AM05 run on Ba3Mg3In2Ga intermetallic [P-62m] finished: formation energy = -0.25 eV/atom
PBEsol run on La2Li3AlGa4 intermetallic [P-4m2] finished: formation energy = -0.43 eV/atom
PET-MAD-S 1.6 (machine-learned potential) run on Y3GaAl3P7 [R3m] finished: formation energy = -0.83 eV/atom
PET-OMat-S+D3(BJ) (machine-learned potential) run on ZrSn3Se8 [P-3m1] finished: formation energy = -0.58 eV/atom
OFR2 run on Na2YSbO4 [P2/m] finished: formation energy = -2.09 eV/atom
PBEsol run on Sr2CoPd3Zn4 [P-4m2] finished: formation energy = -0.34 eV/atom
PET-OMat-S (machine-learned potential) run on Ti2Al3Co3 intermetallic [R-3m] finished: formation energy = -0.34 eV/atom
LDA run on CdRhCo2C (cadmium rhodium cobalt carbide) [P4/mmm] (remark: doubtful: it includes the strain energy of another functional's geometry) finished: formation energy = 0.05 eV/atom
PET-OMat-S (machine-learned potential) run on Ni2AgIn2 intermetallic [P3m1] finished: formation energy = -0.06 eV/atom
PBEsol run on Zn4STe3 [R3m] finished: formation energy = -0.45 eV/atom
PBEsol run on MgBe3Te4 (magnesium beryllium telluride) [P-43m] finished: formation energy = -0.40 eV/atom
PBEsol run on CsK3S2 [P-4m2] finished: formation energy = -1.06 eV/atom
LDA run on In2AlP2As [P3m1] finished: formation energy = -0.29 eV/atom
HSE06 run on BaPbSnBiO6 [F-43m] (remark: doubtful: it includes the strain energy of another functional's geometry) finished: formation energy = -1.54 eV/atom
PET-OMat-S (machine-learned potential) run on Fe2NiPd intermetallic [P4/nmm] finished: formation energy = -0.03 eV/atom
r2SCAN run on FeRh2Te4 [P-1] finished: formation energy = -0.32 eV/atom
HSE06 run on As4GeS8 [F-43m] finished: formation energy = -0.08 eV/atom
PBEsol run on Fe5Sn2Si (iron tin silicide) [Cmmm] (remark: not the ground state) finished: formation energy = 0.03 eV/atom
PBEsol run on Y3MnFeSb3O14 [R-3m] finished: formation energy = -2.25 eV/atom
MACE-MPA-0 (machine-learned potential) run on Mn7CuN2 (manganese copper nitride) [P4/mmm] finished: formation energy = -0.21 eV/atom
GAM run on CsAg2TlSe2 (cesium silver thallium selenide) [P-3m1] finished: formation energy = -0.41 eV/atom
r2SCAN run on UCu2Ge2 (uranium copper germanide) [P4/nmm] (remark: doubtful: it includes the strain energy of another functional's geometry) finished: formation energy = -0.29 eV/atom
PBEsol run on Sr2LuInTe4 (strontium lutetium indium telluride) [Imma], C2/m-type order, 46% pairs of dissimilar atoms finished: formation energy = -1.22 eV/atom
PBEsol run on NiSi2 [Pnnm] finished: formation energy = -0.31 eV/atom [observed: NiSi2 (Fm-3m): formation enthalpy = -86.5 kJ/mol (298 K)]